Calculated properties

MnFe2Ga (space group No. 71) / DFT-LDA / magnetization M: 1.09 μB per atom
MnFe2F8 (space group I-42m) / LDA+U (remark: not the ground state) / magnetization M: 1.36 μB per atom
CsLiGeF6 (space group C2) / GGA-PBEsol / median of the optical transition energies: 13.85 eV
D022 vanadium trialuminide, Sr(V), 1 out of 9 / HSE / substitutional energy: 4.57 eV
Hg6SeSTe4 (space group No. 8) / AM05 / formation enthalpy: -0.23 eV per atom
ZrVS2Se2 (space group No. 164), N(S), 1 out of 8 / r2SCAN+D3(BJ) / a: 3.523 Å / cell parameter along the c axis: 11.60 Å / average distance from the dopant site to its 3 nearest neighbors: 2.057 Å / volume change per atom: -3.810 %
TiPd9Al2 (space group No. 123), Ag(Pd) (site 3 of 4), 1 out of 36 / HSE / substitutional energy: 0.40 eV
Hf2SSe3 (space group No. 11), 2D form, 1 ML / r2SCAN+D3(BJ) / CBM depth below vacuum: 4.93 eV
SrAg3Ga (space group I4mm) / GGA-PBEsol / bulk elastic modulus: 65 GPa
Mg2NiSi (space group No. 194) / HSE12s / N(E) within ~0.4 eV of EF: 0.256 states/eV per atom
PtPd4Se8 (space group No. 166), V(Pt)×, 52-atom cell, chemical potentials of the pure elements / r2SCAN+SOC (remark: doubtful: it includes the strain energy of another functional's geometry) / energy of formation: -0.03 eV
Au3Ag2Sn2(001) slab (space group No. 12), 12.7 Å thin film / HSE / work function φ: 4.61 eV
Al2SSe2(010) slab (space group No. 44), 11.3 Å thin film / HSE / ionisation energy: 7.02 eV
IrPdZnSn (space group No. 119) / GGA-PBEsol (remark: without LO-TO splitting) / maximum zone-center phonon frequency (no LO-TO splitting): 186 1/cm
cobalt phosphosulfide (CoPS) (space group No. 14), (010) surface plane, 13.4 Å thin film / r²SCAN / ionisation energy: 5.13 eV
Cu2In2SiGeSe8 (space group No. 5) / PET-OMAD-S (machine-learned potential) / average volume per atom: 24.7 Å3/atom
Cs2Sb2Al2O7 (space group No. 164) / HISS / calculated minimum direct band gap: 5.299 eV
BaCaZn2Ga2 (space group No. 164), Al(Ga), 1 out of 8 / DFT-LDA (remark: doubtful: it includes the strain energy of another functional's geometry) / substitutional energy: 0.47 eV
rock salt lead polonide, V(Pb)×, 32-atom supercell / r²SCAN / calculated widest DOS gap near the Fermi level EF: 0.531 eV / calculated ε(lowest unoccupied) − ε(highest occupied): 0.000 eV
Cu8GaAl2 (space group No. 2) / PET-MAD-S 1.6 (machine-learned potential) (remark: without LO-TO splitting) / maximum zone-center phonon frequency (no LO-TO splitting): 327 1/cm
ZrSn2O6 (space group No. 162), V(Sn)×, 27-atom cell, chemical potentials of the pure elements / DFT-LDA (remark: doubtful: it includes the strain energy of another functional's geometry) / energy of formation: 11.12 eV
BaCuGa2(001) slab (space group No. 63), 3.5 Å thin film / r²SCAN / E_surf: 0.98 J/m2
Be12W (space group No. 139), V(W)×, 52-site supercell, μ_Be at the Be-rich limit / r²SCAN / energy of formation: 1.74 eV
ZrTa2WC4 (space group No. 119) / vdW-DF-cx / N(E) within ~0.4 eV of EF: 0.370 states/eV per atom
Hf2PdGe2 (space group No. 127), In(Ge), 1 out of 12 / WC / N(E) within ~0.4 eV of EF: 0.434 states/eV per atom
CaNiSi2(11-20) slab (space group No. 194), 7.7 Å thin film / HSE (remark: doubtful: it includes the strain energy of another functional's geometry) / E_surf: 1.12 J/m2
Sc2InS4 (space group No. 141), V(S)×, 28-atom supercell / HSE12s / N(E) within ~0.4 eV of EF: 0.165 states/eV per atom
ZnIn4P4S (space group No. 160) / PET-OMAD-S (machine-learned potential) / Hill shear modulus: 30.47 GPa / Young's modulus E in the Hill approximation: 78.94 GPa / C11: 111.7 GPa / C12: 43.29 GPa / C13: 36.86 GPa / C33: 120.9 GPa
Ti2Sn(001) slab (space group No. 63), 8.9 Å thin film / GGA-PBEsol / N(E) within ~0.2 eV of EF: 1.518 states/eV per atom
rammelsbergite (nickel diarsenide), (100) surface plane, 4.7 Å thin film / GGA-PBEsol / N(E) within ~0.2 eV of EF: 0.637 states/eV per atom
Cd3Zn2SeTe4 (space group I-4m2) / BEEF-vdW (remark: doubtful: it includes the strain energy of another functional's geometry) / formation enthalpy: -0.46 eV per atom
Sn3Ge4S3Te4 (space group No. 8) / r²SCAN / a: 7.884 Å / b-axis length: 4.150 Å / cell parameter along the c axis: 23.80 Å